Calculated properties

Calculations on B2PAs (P-4m2) (at 12 GPa) with PET-MAD-S 1.6 (machine-learned potential) yield an average lattice thermal conductivity at 300 K of 508.6 W m⁻¹ K⁻¹, a κ_lat ⊥ c at 300 K of 548.9 W m⁻¹ K⁻¹, a c-axis component of the lattice thermal conductivity tensor at 300 K of 427.8 W m⁻¹ K⁻¹ and a directionally averaged lattice thermal conductivity at 300 K without isotope scattering of 551.9 W m⁻¹ K⁻¹.

With PET-OMAD-S (machine-learned potential), we obtain for Al5P4Sb (I-4) ((001) in-plane biaxial strain of -1.5%) an average lattice thermal conductivity at 300 K of 24.32 W m⁻¹ K⁻¹, a κ_lat ⊥ c at 300 K of 24.75 W m⁻¹ K⁻¹, a c-axis component of the lattice thermal conductivity tensor at 300 K of 23.47 W m⁻¹ K⁻¹ and a directionally averaged lattice thermal conductivity at 300 K without isotope scattering of 24.56 W m⁻¹ K⁻¹.